Simulation summary

r2SCAN meta-GGA gives Pd4Ba5S [#115] an E_form of -0.9 eV/atom.
anisotropic Eliashberg theory in r²SCAN predicts that Sc4GeS3 [#47] (spin-orbit: if heavy) has a r2SCAN superconducting critical temperature from the anisotropic Eliashberg equations with any spin–orbit coupling (SOC) correction applied of 0.4 K.
r2SCAN meta-GGA gives AgSr3HBrF3(001) surface [#44] a γ_surf of 0.1 J/m².
DFT-LDA predicts that GaIn2Mg5 [#140] has a G-modulus of 6 GPa and a Young's modulus E of 18 GPa.